Simulation summary

Crystal & System & Method & Remark & Result \\
\hline
Ge–H bond of GeH(SiH₃)₂–H, a SiGe cluster model, cleaved by water with H₃PO₄ assisting, in water & 3 further explicit waters, etchant at 1 mol/L, direct path with no adduct & PBE0-D3(BJ)/SMD//B3LYP-D4 & this method missed its lab check; ωB97M-V's barriers for Ge and SiGe are far above those from measured etch rates & largest free energy barrier at 25 °C measured from the reactants or any preceding minimum 146.4 kJ mol⁻¹; log10 of the per-bond transition state theory rate in s⁻¹ at 25 °C in 1 M etchant -12.9 \\
amorphous multicomponent oxide with In, Ga and Zn cations in a mole ratio of 10:1:1 & In atom (bonded to 6 O; 3.72 Å from the defect) at an O vacancy with one H 3.3 Å away (charge -1; as H on metal; the missing O was bonded to 2 Ga and 1 Zn; the metals nearest to the vacant site are Ga at 1.6 Å, In at 2.0 Å, Ga at 2.2 Å, Zn at 3.3 Å and In at 3.7 Å) & HSE06 on r2SCAN geometries & such values missed their lab check, which had only other elements; a learned potential made the glass; it may ionize in a larger cell; metals trap two of the electrons, and in HSE06 such forms are almost never as stable as charge +1; includes a lasting rearrangement of the glass & ¹¹⁵In C_Q -219 MHz \\